DFT results

Formula & System & Functional & Remark & Result \\
\hline
hydrogenated amorphous silicon carbide (SiC:H) with 42% H (modelled as Si40C44H60) & reaction Si-C + H2S → Si-SH + H-C of one molecule with one Si-C bond, at one 1.9 Å bond picked for a low transition state, with the attacked Si bonded to 4 C, and the leaving C to 4 Si at angles of 84°, 104° and 136° to the bond & transition-state theory on r2SCAN+rVV10 & not checked against measurements; the glass is a bond-switching model; rough, as the saddle's unstable mode wasn't resolved; no tunnelling or back reaction & log₁₀(k$_{0}$/s⁻¹) at 25 °C, with the zero-point term absorbed into the prefactor k$_{0}$ 12.2; log₁₀ k (k in s⁻¹, from the reactant complex, 400 °C) 2.3; log₁₀ k$_{eff}$ (effective rate per bond in s⁻¹, equilibrium with 1 bar gas, 400 °C) -6.5; log₁₀(k$_{0}$/s⁻¹) at 400 °C, with the zero-point term absorbed into the prefactor k$_{0}$ 12.3; log₁₀ k (k in s⁻¹, from the reactant complex, 900 °C) 6.5; log₁₀ k$_{eff}$ (effective rate per bond in s⁻¹, equilibrium with 1 bar gas, 900 °C) -1.6 \\
amorphous SiO_x network with stoichiometry x = 1.75 (represented by Si$_{40}$O$_{70}$) & reaction Si-Si + HBr → Si-Br + H-Si of one molecule with one Si-Si bond, one 2.3 Å bond picked to give a low product, attacked Si with 3 O + 1 Si and leaving Si with 3 O + 1 Si at 110°/110°/111° to the bond & transition-state theory on r2SCAN+rVV10 & not checked against measurements; the glass is a bond-switching model; other bonds change too; no tunnelling or back reaction & log₁₀(k$_{0}$/s⁻¹) at 900 °C, with the zero-point term absorbed into the prefactor k$_{0}$ 13.0 \\
amorphous SiO$_{2}$ containing one OH for every six silicon atoms (simulated as Si$_{36}$O$_{75}$H$_{6}$) & reaction Si-OH + CH3OH → Si-OCH3 + H2O of one molecule with one Si-OH bond, one site selected for a low-lying product, d(Si–O) = 1.62 Å, ∠Si–O–H = 115°, attacked Si with 4 O neighbors, leaving O with 1 H and 1 Si & transition-state theory on r2SCAN+rVV10 & not checked against measurements; the glass is a bond-switching model; no tunnelling or back reaction & log₁₀(k$_{0}$/s⁻¹) at 25 °C, with the zero-point term absorbed into the prefactor k$_{0}$ 13.9; log₁₀ k (k in s⁻¹, from the reactant complex, 400 °C) 0.1; log₁₀ k$_{eff}$ (effective rate per bond in s⁻¹, equilibrium with 1 bar gas, 400 °C) -4.1; log₁₀(k$_{0}$/s⁻¹) at 400 °C, with the zero-point term absorbed into the prefactor k$_{0}$ 13.0; log₁₀ k (k in s⁻¹, from the reactant complex, 900 °C) 5.4; log₁₀ k$_{eff}$ (effective rate per bond in s⁻¹, equilibrium with 1 bar gas, 900 °C) -0.8 \\
organosilicate glass (SiCOH) with one methyl group to each Si (modelled as Si22C22O33H66) & reaction Si-CH3 + H2S → Si-SH + CH4 of one molecule with one Si-CH3 bond, at one 1.84 Å bond picked for a low transition state, with the attacked Si bonded to 3 O and 1 C, and the leaving C to 3 H and 1 Si at angles of 111°, 111° and 112° to the bond & transition-state theory on r2SCAN+rVV10 & not checked against measurements; the glass is a bond-switching model; no tunnelling or back reaction & log₁₀(k$_{0}$/s⁻¹) at 900 °C, with the zero-point term absorbed into the prefactor k$_{0}$ 11.5 \\
BSG (Si$_{30}$B$_{8}$O$_{72}$, B:Si = 4:15) & reaction B-O + HCl → B-Cl + H-O of one molecule with one B-O bond, at a representative 1.37 Å B–O bond, attacked B coordinated by 3 O, leaving O by 1 B and 1 Si, B–O–Si angle 131° & transition-state theory on r2SCAN+rVV10 & not checked against measurements; the glass is a bond-switching model; the highest of 2 saddles; no tunnelling or back reaction & log₁₀(k$_{0}$/s⁻¹) at 900 °C, with the zero-point term absorbed into the prefactor k$_{0}$ 12.2 \\